Simulation summary

## oxygen-vacancy–hydrogen complex near the interface of an amorphous HfO2 film on amorphous SiO2, z = 1.2 Å into amorphous HfO2, with z = 0 at interface 1
HISS results
remark: one site in one model; a metastable level in HSE06; the same calculation in HSE06 missed its lab check
transition level above valence band of amorphous HfO2 (+1/0): 5.26 eV